amorphous Ga-Zn oxide (Ga:Zn = 5:1), Ga atom (bonded to 5 O at 1.91 to 2.07 Å), defect-free, quenched sample 6 by r²SCAN (remark: such values missed their lab check; a learned potential made the glass; the sign means little, as η is near 1) => quadrupole coupling C_Q of ⁷¹Ga -13.9 MHz, field-gradient asymmetry η 1
amorphous Ga-Zn-O with Ga:Zn = 2:1, Ga atom (bonded to 4 O; 3.22 Å from the defect) at interstitial H (charge +1; as a hydroxyl; nearest metals Ga at 2.4 Å, Ga at 2.6 Å, Zn at 2.6 Å, Ga at 2.6 Å and Zn at 3.2 Å) by HSE06 on r2SCAN geometries (remark: such values missed their lab check; a learned potential made the glass) => quadrupole coupling C_Q of ⁷¹Ga -13.3 MHz
amorphous In-Ga oxide (In:Ga = 1:2), Ga atom (bonded to 5 O at 1.86 to 2.06 Å) (the lower in coupling of 2 such), defect-free, quenched sample 8 by r²SCAN (remark: such values missed their lab check; a learned potential made the glass) => quadrupole coupling C_Q of ⁷¹Ga -14.6 MHz, field-gradient asymmetry η 0.40
amorphous In-Ga oxide (In:Ga = 1:5), Ga atom (bonded to 4 O at 1.82 to 1.90 Å) (the 3rd highest in coupling of 3 such), defect-free, quenched sample 8 by r²SCAN (remark: such values missed their lab check; a learned potential made the glass) => quadrupole coupling C_Q of ⁷¹Ga 12.4 MHz, field-gradient asymmetry η 0.36
amorphous form of Ga<sub>2</sub>O<sub>3</sub>, Ga atom (bonded to 5 O; 3.65 Å from the defect) at an O vacancy (charge +2; the missing O was bonded to 3 Ga; nearest metals Ga at 1.4 Å, Ga at 2.0 Å, Ga at 2.3 Å, Ga at 2.7 Å and Ga at 3.3 Å) by r²SCAN (remark: such values missed their lab check; a learned potential made the glass) => quadrupole coupling C_Q of ⁷¹Ga -15.4 MHz, field-gradient asymmetry η 0.84
amorphous multicomponent oxide with In, Ga and Zn cations in a mole ratio of 1:4:1, Ga atom (bonded to 4 O at 1.79 to 1.89 Å), undefected host, quenched structure no. 6 by r²SCAN (remark: such values missed their lab check; a learned potential made the glass) => quadrupole coupling C_Q of ⁷¹Ga -20.3 MHz, field-gradient asymmetry η 0.16
amorphous In-Ga-O with In:Ga = 1:1, Ga atom (bonded to 4 O; 3.71 Å from the defect) at an O vacancy (charge 0; the missing O was bonded to 1 In and 2 Ga; nearest metals Ga at 1.4 Å, In at 1.9 Å, Ga at 2.2 Å, In at 3.6 Å and Ga at 3.7 Å) by LAK on r2SCAN geometries (remark: such values missed their lab check; a learned potential made the glass) => quadrupole coupling C_Q of ⁷¹Ga 33.0 MHz
amorphous In-Ga-Zn oxide (In:Ga:Zn = 1:2:1), Ga atom (bonded to 5 O at 1.83 to 2.28 Å), defect-free, quenched sample 7 by HSE06 on r2SCAN geometries (remark: such values missed their lab check; a learned potential made the glass) => quadrupole coupling C_Q of ⁷¹Ga 16.8 MHz
amorphous Ga-Zn-O with Ga:Zn = 1:1, Ga atom (bonded to 5 O at 1.86 to 1.99 Å), undefected host, quenched structure no. 8 by r²SCAN (remark: such values missed their lab check; a learned potential made the glass) => quadrupole coupling C_Q of ⁷¹Ga 11.0 MHz, field-gradient asymmetry η 0.85